* monoclinic ZrO2, As_Zr, spin state with total moment 1 μB for defect charge 0 and 0 μB for defect charge -1: DD-r²SCAN (remark: one charge is never the lowest (negative U); such values missed their lab check) relaxation energy (charge 0, from the geometry of charge -1) 1.03 eV, Huang Rhys factor (charge 0, from the geometry of charge -1) 24, effective phonon energy (charge 0, along the 0/-1 configuration coordinate) 36 meV, relaxation energy (charge -1, from the geometry of charge 0) 1.40 eV, Huang Rhys factor (charge -1, from the geometry of charge 0) 34, effective phonon energy (charge -1, along the 0/-1 configuration coordinate) 37 meV
* bare Ta(110), surface Ta atom (bonded to 10 Ta, and to 3 C and Ru of the adsorbate; 0.1 Å above the adsorbate-free surface's top heavy atom) beside reacted Ru(EtCp)2 (split into C14H17Ru (on Ta) and H (on Ta)), coverage 0.81 per nm²: r²SCAN+rVV10 (remark: other products may be lower) shortest bond length Ta-Ta 2.80 Å, longest bond length Ta-Ta 3.41 Å, shortest bond length Ta-C (to the adsorbate) 2.29 Å, longest bond length Ta-C (to the adsorbate) 2.39 Å, bond length Ta-Ru (to the adsorbate) 2.99 Å
* 3C-GaP, O_P-H_i pair, charge +2, Cs symmetry, atom: the defect's O, with 1 H and 2 Ga as neighbours: r2SCAN meta-GGA single-atom (Einstein) wavenumber (stiffest axis, with all other atoms held) 900 cm-1, single-atom (Einstein) wavenumber (middle axis, with all other atoms held) 387 cm-1, single-atom (Einstein) wavenumber (softest axis, with all other atoms held) 276 cm-1
* gas-phase ligand exchange between MoBr4 and Al(CH3)3 to form Mo(CH3)Br3 and Al(CH3)2Br: transition-state theory with Eckart tunneling on PBE0-D3(BJ)//ωB97X-D3(BJ) (ωB97X-V for some structures) (remark: not checked against measurements; in ωB97M-V at 300 °C it's limited by collisions, so only an upper bound; one step's saddle wasn't found in DFT; overstated, as the saddle lies below the reactants) log10 of the rate constant in cm³ molecule⁻¹ s⁻¹ (100 °C, high-pressure limit) -9.6, log10 of the rate constant in cm³ molecule⁻¹ s⁻¹ (200 °C, high-pressure limit) -9.5, log10 of the rate constant in cm³ molecule⁻¹ s⁻¹ (300 °C, high-pressure limit) -9.5, log10 of the rate constant in cm³ molecule⁻¹ s⁻¹ (400 °C, high-pressure limit) -9.8
* Ga vacancy-H complex in the near-interface region of coherent Al0.25Ga0.75N on (0001) GaN, 4.2 Å into the Al0.25Ga0.75N from interface 1, the Ga face, (0001), of GaN against Al0.25Ga0.75N: HSE06 hybrid DFT (remark: one site in one model; not checked against measurements) binding energy (positive if bound) relative to a free H atom (charge 0 before and after) 4.82 eV, binding energy (positive if bound) relative to a free H atom (charge -1 before and after) 4.95 eV, binding energy (positive if bound) relative to a free H atom (charge -2 before and after) 5.03 eV, binding energy (positive if bound) relative to a free H atom (Fermi level at mid-gap of GaN) 4.95 eV, binding energy (positive if bound) relative to a free H atom (Fermi level at the CBM of GaN) 4.00 eV
* HfZrO4 (hafnium zirconium oxide) (#7), Au_Hf, spin state with total moment 1 μB for defect charge 0 and 0 μB for defect charge -1: HISS (remark: such values missed their lab check) vertical emission energy if radiative (electron capture at charge 0) 3.30 eV, vertical photoionization energy (electron release from charge -1) 5.80 eV
* bare β-Ga2O3(010), ligand transfer O* + TiF4 → O-TiF3* + F*, which hands F to a top Ga atom (originally bonded to 3 O), 1.37 nm² cell: ωB97M-V//r²SCAN+rVV10 (remark: not checked against measurements; the surface is metastable, as it has a lower form) adsorption energy before reaction (negative if bound) -3.09 eV, reaction energy (from the separated reactants to the product) -3.15 eV
* wurtzite AlN, Mg_Al-Y_Al pair, charge 0, spin 1/2, about Cs symmetry, nucleus: Al with 4 N at 1.87 to 1.90 Å, 4.52 Å from the atom with the most spin, mean of 2 alike: HSE06 hybrid DFT net spin on the atom (in its Voronoi cell) 0.004 electrons, net p spin on the atom (in its PAW sphere) 0.003 electrons, net d spin on the atom (in its PAW sphere) 0.001 electrons
* diffusion of subsurface O toward the Rh(100) surface, most weakly bound atom of a 10.4 atoms/nm² O adlayer (6 per cell), the rest remaining adsorbed, from its most stable site at a depth of 2.15–4.3 Å to its most stable subsurface site within 2.15 Å of the surface: r²SCAN+rVV10 on rescaled rev-vdW-DF2 geometries (remark: not checked against measurements; the layer reconstructs the surface, and other reconstructions may be lower; not the effective barrier, as the route passes a lower minimum that would trap the atom) energy of the saddle point relative to the starting site (without zero-point energy) 1.29 eV
* reaction CoCp(CO)2* → Co(CO)2* + (Cp)* on Si-terminated CoSi2(111) precovered with 8.1 Cl per nm², slab cell with a surface area of 1.49 nm²: RPBE//rev-vdW-DF2 (remark: the surface itself rearranges; a lower path may have been missed; only an estimate, as no saddle converged; DFT didn't follow the whole path) energy of the transition state relative to the gas-phase reactant 2.58 eV
* gaseous SnH2(NMe2)2, name: bis(dimethylamido)dihydridotin: G0W0@ωB97X-D3(BJ)//ωB97X-D3(BJ) (remark: not checked against measurements) binding energy of occupied level 8 (counted from the highest, with levels of like energy grouped) 14.5 eV, binding energy of occupied level 9 (counted from the highest, with levels of like energy grouped) 15.0 eV, binding energy of occupied level 10 (counted from the highest, with levels of like energy grouped) 15.3 eV, binding energy of occupied level 11 (counted from the highest, with levels of like energy grouped) 15.6 eV, binding energy of occupied level 12 (counted from the highest, with levels of like energy grouped) 17.1 eV, binding energy of occupied level 13 (counted from the highest, with levels of like energy grouped) 19.8 eV
* Si2N2O (#36), P_Si-P_Si pair, charge +1, spin 1/2, about C1 symmetry, nucleus: P with 3 N at 1.66 to 1.67 Å, part of the defect and with the most spin: DD-PBE0 on HSE06 geometries (remark: this charge is never the stable one) net spin on the atom (in its Voronoi cell) 0.477 electrons
* Nb(110) + 19.6 N/nm² (adsorbed on the bare surface), 0.92 nm² slab cell: RPBE//r²SCAN+rVV10 (remark: r2SCAN+rVV10 missed its lab check on level shifts) work function 4.48 eV, change in work function from the unmodified surface 0.09 eV
* heavily Te-doped Si3Ge (P-4m2) with 1.04% substitution on the Si sublattice (3.8×10²⁰ cm⁻³), ordered alloy host, neutral periodic dopants, site surrounded by 2 Si and 2 Ge, undoped r2SCAN lattice kept, Wyckoff site symmetry mm2, no SOC: r2SCAN meta-GGA (remark: not checked against measurements; another form is close in energy, and other methods may prefer it) shift of the valence band edge on doping (aligned at the host's cores) -0.044 eV, spectral weight kept by the valence band edge 98 %, share of the valence band edge on Te 1.1 %, shift of the conduction band edge on doping (aligned at the host's cores) -0.059 eV, spectral weight kept by the conduction band edge 97 %, share of the conduction band edge on Te 2.6 %
* one additional F atom incorporated in an amorphous W2C matrix, ensemble average over cells, tunneling effects ignored: RPBE + harmonic transition-state theory on rescaled r²SCAN geometries and vibrations (remark: not checked against measurements; the glass itself settled at a site, which makes this unsure; a most stable site has a host atom moved to another place, and a lower one may have been missed; the search's rougher settings may have chosen the wrong site or path; the chain of hops may not join up in DFT; an unconverged hop may be higher; for H in metallic glasses such barriers are mostly above the measured ones; a learned potential made the glass; may be off by several orders of magnitude) log10 of the diffusivity in m²/s (25 °C) -52.6, log10 of the diffusivity in m²/s (100 °C) -43.4, log10 of the diffusivity in m²/s (400 °C) -27.1
* the reaction SiH3Cl* → SiH3* + Cl* on Si-terminated tetragonal MoSi2(112) precovered with 1.8 C6H6 per nm², 1.65 nm² cell: harmonic transition-state theory on RPBE//rev-vdW-DF2 (remark: an adsorbed state may be short-lived) log10 of the backward rate constant in s⁻¹ (300 °C, per site at unit coverages) -1.3
* zinc-blende ZnS (F-43m), interstitial H, charge -1, C2v symmetry, local vibrational mode: the 2nd highest of 3: r2SCAN meta-GGA isotope shift of the harmonic wavenumber (D in place of the defect's H) -309.5 cm-1, harmonic H/D wavenumber ratio (D in place of the defect's H) 1.401
* reaction of Mo(NH2)Cl4 with NH3 to form Mo(NH2)2Cl3 and HCl in the gas phase: r²SCAN-D4//ωB97X-D3(BJ) (remark: the same calculation in ωB97M-V missed its lab check on transition metals' reaction enthalpies) reaction enthalpy at 298 K 21.9 kJ/mol
* reconstructed amorphous SiO2 with F, one impact of a neutral 25 eV Ar atom, incident along the surface normal, aim point 0.1 Å from the topmost Si, trajectory 0.89 Å from F (0.8 Å above the top) and 0.10 Å from Si (0.4 Å below the top), T = 0 K, at peak force on the projectile: RPBE on r²SCAN geometries (remark: not checked against measurements; one trajectory, not a mean; a learned potential made the glass) potential energy (relative to the slab at rest and the projectile far away) 7.38 eV
* clean Si0.5Ge0.5(001)-2×1, band of the symmetric C-H stretch of CH3 bonded to Si (one mode per cell) at the reacting site after the step SiH3CH3(g) → SiH2CH3* + H* (at the two atoms of one dimer (bare Si and bare Si)), 2.5 nm² per periodic cell: r²SCAN+rVV10 (remark: not checked against measurements; the product may have lower forms) infrared intensity (per cell, field normal to the surface) 0.1 km/mol
* polar orthorhombic (Pca21) ZrO2 with Sc on 12.5% of the cation sites and W on 6.25% of the cation sites, stress-free, one quasi-random Zr26Sc4W2O64 cell, single domain, axis 1 the long one and 3 along the polarization as counted from fluorite: GGA-PBEsol (remark: not checked against measurements) elastic constant C44 78 GPa, elastic constant C55 73 GPa, elastic constant C66 108 GPa
* HCHO adsorbed on Mo(110) precovered with 1.7 PhEt per nm², 1.75 nm² cell, PhEt: ethylbenzene: optB88-vdW//rev-vdW-DF2 (remark: the same calculation in rev-vdW-DF2 missed its lab check on clean surfaces; the search may have missed a lower arrangement of the layer) adsorption energy (negative if bound) -2.33 eV
* Si (#227), periodically ordered alloy containing 1 Se_Si per 16 Si lattice sites, neutral Si15Se supercell, space group R3m, uniaxial tension along [111], all other stress components relaxed: r2SCAN meta-GGA (remark: the cell distorts with no load, and only one orientation of that was followed; a metastable form, as the cell has a lower one with no load) transverse strain (along [1-10], at 15% tensile strain) -2.0 %, transverse strain (along [1-10], at 16.3% tensile strain) -2.0 %, transverse strain (along [1-10], at 17.5% tensile strain) -2.0 %, transverse strain (along [1-10], at 18.1% tensile strain) -2.0 %, transverse strain (along [1-10], at 18.8% tensile strain) -1.9 %, transverse strain (along [1-10], at 20% tensile strain) -1.8 %
* Ge(110) surface with each topmost Ge atom bonded to one H atom, etch step Cl2(g) → Cl (on a further Ge) + Cl (on the site's own Ge and its neighbour Ge), with the surface's Ge-Ge and Ge-Ge (the named bond) parted (the first reaction of Cl2 near the Ge-Ge chain bond of (*Ge)(*GeH)2GeCl), A_cell = 1.36 nm²: r²SCAN+rVV10 (remark: its k-points omit Γ, so the gap may be too wide) highest occupied level of the slab (before the step, relative to vacuum) -5.20 eV, lowest unoccupied level of the slab (before the step, relative to vacuum) -3.07 eV